[r2SCAN+D4] Fr2CsI3Cl6 (C2/m, no. 12): mixing enthalpy with respect to R-3m FrICl2 and R-3m CsICl2 = 0.398 meV/atom